Calculated properties

According to r2SCAN, Ag2ZnO4 (space group Fd-3m, cubic) (on the lattice of Cu2ZnO4) has an average nearest-neighbour interatomic distance of 1.884 angstrom and a mean distance d_avg of the 6 nearest atoms from the Ag site of 2.059 angstrom. According to vdW-DF-C09, C10H6Cl2AgI4N2 (space group P-1) has a density of electronic states g(E) within roughly 0.4 eV on either side of the Fermi level of 0.118 states/eV per atom. At the HSE06 level, In2AlAs2Sb (space group P-3m1, trigonal) shows a formation energy of -0.10 eV/atom. At the HSE06 level, EuCa6 (space group R-3, rhombohedral) shows a magnetic moment of 1.20 μ_B/atom. According to WC, Cs2AgAuSe2 (space group P-6m2, hexagonal) has a lowest zone-center optical phonon frequency (negative if imaginary) of 37.47 1/cm. According to LDA, SrAgAs (space group Immm, orthorhombic) (remark: doubtful: it includes the strain energy of another functional's geometry) has an energy difference ΔE with respect to the P-6m2 phase of 92.73 meV/atom. According to r2SCAN, Li8SnGeO8 (space group Amm2, orthorhombic) (+3% shear strain between [010] and [001]) has a directionally averaged hole effective mass (harmonic mean) of 1.582 mₑ, a median energy of optical transitions of 10.26 eV, an E_strain of 1.246 meV/atom and a tangential stress of 1.318 GPa. According to HSE06, BaMgAg2Nb2O8 (space group P-3, trigonal) has a computed Eg of 4.00 eV. At the PET-MAD-S 1.6 (machine-learned potential) level, TaNb3As2N2 (space group Cm, monoclinic) shows a formation energy of -0.83 eV/atom. According to r2SCAN, AgGaO2 (space group Pna21, orthorhombic) (-1% biaxial strain in the (100) plane) (remark: doubtful: two programs disagree under PBEsol) has a directionally averaged hole effective mass (harmonic mean) of 3.395 mₑ. According to r2SCAN, Ta2WCo9 (space group R3m, rhombohedral) (+0.5% biaxial strain in the (10-10) plane) has a density of electronic states g(E) within roughly 0.4 eV on either side of the Fermi level of 0.834 states/eV per atom, an E_strain of 0.907 meV/atom and an average in-plane stress (σxx + σyy)/2 (tensile > 0) of 2.663 GPa. According to PBEsol+SOC, Sr3Fe2O4I2 (space group I4/mmm, tetragonal) has a density of electronic states g(E) within roughly 0.4 eV on either side of the Fermi level of 0.405 states/eV per atom, a maximum spin magnetic moment on a single atom of 3.111 μB and a largest single-atom μ_orb (magnitude) of 0.044 μB.